PBEsol gives Hf0.5Zr0.5O2:Mg,Ta (6.25 and 12.5 cat%, respectively) in the monoclinic P21/c phase (stress-free, one quasi-random Hf13Zr13Ta4Mg2O64 cell) an average clamped static dielectric constant of 20.0, a smallest principal component of the clamped static dielectric tensor of 16.5, an ε2^S (static, ε1^S ≤ ε2^S ≤ ε3^S, principal values) of 20.7 and a largest eigenvalue of the static dielectric tensor at fixed strain of 23.0.

LDA predicts that polar orthorhombic ZrO2 (space group Pca2_1) with 6.25% of the cations replaced by Ba and 12.5% by Nb (stress-free, one quasi-random Zr26Nb4Ba2O64 cell) has an average clamped static dielectric constant of 27.5, a static dielectric tensor component ε11 at fixed strain, with 1 along the long axis a of 24.4, a static dielectric constant along b at fixed strain of 30.2 and a clamped static relative permittivity along the polar axis c of 27.8.

r2SCAN+rVV10 predicts that tetragonal (P42/nmc) ZrO2 with Al on 3.12% of the cation sites and Cl on 1.56% of the anion sites (stress-free, one quasi-random Zr31AlO63Cl cell) (remark: this method missed its lab check) has an average clamped static dielectric constant of 47.9, a smallest principal component of the clamped static dielectric tensor of 18.3, an ε2^S (static, ε1^S ≤ ε2^S ≤ ε3^S, principal values) of 62.5 and a largest eigenvalue of the static dielectric tensor at fixed strain of 62.9.

PBEsol gives polar orthorhombic Hf0.5Zr0.5O2 (space group Pca2_1) with 6.25% of the cations replaced by Zn and 6.25% by W (stress-free, one quasi-random Hf14Zr14Zn2W2O64 cell) an average clamped static dielectric constant of 25.7, a static dielectric tensor component ε11 at fixed strain, with 1 along the long axis a of 22.4, a static dielectric constant along b at fixed strain of 28.6 and a clamped static relative permittivity along the polar axis c of 26.2.

LDA predicts that tetragonal (P42/nmc) Hf0.5Zr0.5O2 co-doped with 3.12 at.% Y and 3.12 at.% P (cation basis) (stress-free, one quasi-random Hf15Zr15YPO64 cell) (remark: the same calculation in r2SCAN+rVV10 missed its lab check; linear only in small fields; functionals disagree widely) has an average clamped static dielectric constant of 39.9, a smallest principal component of the clamped static dielectric tensor of 25.9, an ε2^S (static, ε1^S ≤ ε2^S ≤ ε3^S, principal values) of 45.4 and a largest eigenvalue of the static dielectric tensor at fixed strain of 48.5.

HSE06 predicts that the tetragonal (P42/nmc) phase of HfO2 with cation-site V on 12.5% of cation sites and anion-site N on 6.25% of anion sites (stress-free, one quasi-random Hf28V4O60N4 cell) (remark: the same calculation in r2SCAN+rVV10 missed its lab check; the tetragonal cell is distorted, and is tetragonal only on average) has an average clamped static dielectric constant of 34.8, a smallest principal component of the clamped static dielectric tensor of 19.5, an ε2^S (static, ε1^S ≤ ε2^S ≤ ε3^S, principal values) of 37.4 and a largest eigenvalue of the static dielectric tensor at fixed strain of 47.4.

PBEsol gives Hf0.5Zr0.5O2:Sc,Mo (12.5 and 6.25 cat%, respectively) in the monoclinic P21/c phase (stress-free, one quasi-random Hf13Zr13Sc4Mo2O64 cell) an average clamped static dielectric constant of 21.1, a smallest principal component of the clamped static dielectric tensor of 16.9, an ε2^S (static, ε1^S ≤ ε2^S ≤ ε3^S, principal values) of 21.9 and a largest eigenvalue of the static dielectric tensor at fixed strain of 24.4.

r2SCAN+rVV10 predicts that HfO2:Ba (6.25 cat%) in the monoclinic P21/c phase with compensating V_O on 3.12% of sites (clamped to the polar phase's (001) plane at -2% biaxial strain, in its own lowest orientation, one quasi-random Hf30Ba2O62 cell) (remark: not checked against measurements; the monoclinic phase is strongly distorted) has an average clamped static dielectric constant of 21.3, a static ε^S33 in the film frame, long axis along the normal and twofold axis in the plane of 17.8, an ε∞ (mean) of 4.54, a smallest principal component of the clamped static dielectric tensor of 15.9, an ε2^S (static, ε1^S ≤ ε2^S ≤ ε3^S, principal values) of 18.6 and a largest eigenvalue of the static dielectric tensor at fixed strain of 29.5.

r2SCAN predicts that yttrium and fluorine co-doped monoclinic Hf0.5Zr0.5O2 (P21/c) with cation-site and anion-site dopant fractions of 12.5% and 6.25% respectively (stress-free, one quasi-random Hf14Zr14Y4O60F4 cell) has an average clamped static dielectric constant of 17.9, a smallest principal component of the clamped static dielectric tensor of 15.3, an ε2^S (static, ε1^S ≤ ε2^S ≤ ε3^S, principal values) of 18.8 and a largest eigenvalue of the static dielectric tensor at fixed strain of 19.7.

HSE06 predicts that tetragonal (P42/nmc) HfO2 co-doped with 6.25 at.% Sr and 12.5 at.% Ta (cation basis) (stress-free, one quasi-random Hf26Ta4Sr2O64 cell) (remark: the same calculation in r2SCAN+rVV10 missed its lab check; the tetragonal cell is distorted, and is tetragonal only on average) has an average clamped static dielectric constant of 28.4, a smallest principal component of the clamped static dielectric tensor of 24.0, an ε2^S (static, ε1^S ≤ ε2^S ≤ ε3^S, principal values) of 29.6 and a largest eigenvalue of the static dielectric tensor at fixed strain of 31.5.

PBEsol gives t-HfO2:Li (P42/nmc) with 6.25% Li on the cation sublattice and 4.69% charge-compensating V_O on the O sublattice (stress-free, one quasi-random Hf30Li2O61 cell) (remark: the same calculation in r2SCAN+rVV10 missed its lab check; the tetragonal cell is distorted, and is tetragonal only on average) an average clamped static dielectric constant of 28.6, a smallest principal component of the clamped static dielectric tensor of 23.8, an ε2^S (static, ε1^S ≤ ε2^S ≤ ε3^S, principal values) of 28.0 and a largest eigenvalue of the static dielectric tensor at fixed strain of 34.0.

r2SCAN gives Hf0.5Zr0.5O2:Ba (6.25 cat%) in the monoclinic P21/c phase with compensating V_O on 3.12% of sites (clamped to the polar phase's (001) plane at 0% biaxial strain, in its own lowest orientation, one quasi-random Hf15Zr15Ba2O62 cell) (remark: not checked against measurements) an average clamped static dielectric constant of 19.6, a static ε^S33 in the film frame, long axis along the normal and twofold axis in the plane of 17.0, an ε∞ (mean) of 4.69, a smallest principal component of the clamped static dielectric tensor of 16.3, an ε2^S (static, ε1^S ≤ ε2^S ≤ ε3^S, principal values) of 20.8 and a largest eigenvalue of the static dielectric tensor at fixed strain of 21.6.

PBEsol predicts that monoclinic (P21/c) HfO2 with La on 6.25% of the cation sites and W on 3.12% of the cation sites (stress-free, one quasi-random Hf29La2WO64 cell) has an average clamped static dielectric constant of 19.8, a smallest principal component of the clamped static dielectric tensor of 16.0, an ε2^S (static, ε1^S ≤ ε2^S ≤ ε3^S, principal values) of 20.6 and a largest eigenvalue of the static dielectric tensor at fixed strain of 23.0.

PBEsol predicts that tetragonal (P42/nmc) ZrO2 co-doped with 3.12 at.% Ca and 3.12 at.% W (cation basis) (stress-free, one quasi-random Zr30CaWO64 cell) (remark: the same calculation in r2SCAN+rVV10 missed its lab check) has an average clamped static dielectric constant of 47.4, a smallest principal component of the clamped static dielectric tensor of 22.9, an ε2^S (static, ε1^S ≤ ε2^S ≤ ε3^S, principal values) of 55.2 and a largest eigenvalue of the static dielectric tensor at fixed strain of 64.2.

PBEsol predicts that polar orthorhombic (Pca21) ZrO2 with Al on 6.25% of the cation sites and H on 3.12% of the anion sites (stress-free, one quasi-random Zr30Al2O62H2 cell) has an average clamped static dielectric constant of 26.3, a static dielectric tensor component ε11 at fixed strain, with 1 along the long axis a of 21.8, a static dielectric constant along b at fixed strain of 28.4 and a clamped static relative permittivity along the polar axis c of 28.8.

HSE06 gives tetragonal (P42/nmc) Hf0.5Zr0.5O2 co-doped with 3.12 at.% Sr and 3.12 at.% W (cation basis) (stress-free, one quasi-random Hf15Zr15SrWO64 cell) (remark: the same calculation in r2SCAN+rVV10 missed its lab check; the tetragonal cell is distorted, and is tetragonal only on average; linear only in small fields) an average clamped static dielectric constant of 44.7, a smallest principal component of the clamped static dielectric tensor of 20.3, an ε2^S (static, ε1^S ≤ ε2^S ≤ ε3^S, principal values) of 46.2 and a largest eigenvalue of the static dielectric tensor at fixed strain of 67.6.

PBEsol predicts that perovskite PbTiO3 ((111) film at -2% biaxial strain, space group P1, pseudocubic axes a ≤ b ≤ c, single domain at 0 K and fixed strain) (remark: the same calculation in r2SCAN+rVV10 missed its lab check; functionals give different space groups; the cell is polar, so this may be a frozen ferroelectric's response) has an average static permittivity ⟨εs⟩ of 185, a static εr perpendicular to the film surface of 94.2, a static εr (E ∥ a) of 288, a static relative permittivity along the b axis of 151 and a static k value in the c direction of 116.

LDA gives the tetragonal (P42/nmc) phase of HfO2 with cation-site Al on 6.25% of cation sites and anion-site H on 3.12% of anion sites (stress-free, one quasi-random Hf30Al2O62H2 cell) (remark: the same calculation in r2SCAN+rVV10 missed its lab check; the tetragonal cell is distorted, and is tetragonal only on average; the cell is held, and may deform if free; functionals disagree widely) an average clamped static dielectric constant of 33.6, a smallest principal component of the clamped static dielectric tensor of 20.4, an ε2^S (static, ε1^S ≤ ε2^S ≤ ε3^S, principal values) of 34.3 and a largest eigenvalue of the static dielectric tensor at fixed strain of 46.3.

PBEsol predicts that 3.12 cat.% Sr-doped tetragonal HfO2 (P42/nmc) with 1.56% compensating plus 1.56% uncompensated vacancies on the O sites (stress-free, one quasi-random Hf31SrO62 cell) (remark: the same calculation in r2SCAN+rVV10 missed its lab check; the tetragonal cell is distorted, and is tetragonal only on average) has an average clamped static dielectric constant of 29.4, a smallest principal component of the clamped static dielectric tensor of 22.7, an ε2^S (static, ε1^S ≤ ε2^S ≤ ε3^S, principal values) of 31.6 and a largest eigenvalue of the static dielectric tensor at fixed strain of 33.8.

LDA gives HfO2:Ho (12.5 cat%) in the monoclinic P21/c phase with compensating V_O on 3.12% of sites (stress-free, one quasi-random Hf28Ho4O62 cell) an average clamped static dielectric constant of 17.2, a smallest principal component of the clamped static dielectric tensor of 14.8, an ε2^S (static, ε1^S ≤ ε2^S ≤ ε3^S, principal values) of 17.5 and a largest eigenvalue of the static dielectric tensor at fixed strain of 19.2.

r2SCAN gives the polar Pca2₁ phase of Hf0.5Zr0.5O2 with 6.25 cat.% Y and Cl on 3.12% of anion sites (stress-free, one quasi-random Hf15Zr15Y2O62Cl2 cell) an average clamped static dielectric constant of 24.2, a static dielectric tensor component ε11 at fixed strain, with 1 along the long axis a of 21.1, a static dielectric constant along b at fixed strain of 25.7 and a clamped static relative permittivity along the polar axis c of 25.8.

LDA gives a (001) superlattice of perovskite SrTiO3 and SrHfO3 (2 and 2 cation planes in turn, stress-free, space group Pmc21, pseudocubic axes a ≤ b, single domain at 0 K and fixed strain) (remark: the same calculation in r2SCAN+rVV10 missed its lab check; the cell is polar, so this may be a frozen ferroelectric's response; omits the quantum motion that keeps real SrTiO3 non-polar) an average static permittivity ⟨εs⟩ of 40.0, a cross-plane static dielectric constant κ of 45.9, a static εr (E ∥ a) of 37.1, a static relative permittivity along the b axis of 37.1 and a static k value in the c direction of 45.9.

r2SCAN+rVV10 with PBEsol's Born charges and ε∞ predicts that RP-phase Sr5Ti4O13 with 2 Pb_Sr per 2 f.u. (lowest arrangement found, stress-free, space group P-1, the ideal Ruddlesden-Popper cell's axes a ≤ b, single domain at 0 K and fixed strain) (remark: this method missed its lab check; functionals disagree over twofold along one direction) has an average static permittivity ⟨εs⟩ of 212, a static εr (E ∥ a) of 374, a static relative permittivity along the b axis of 153 and a static k value in the c direction of 108.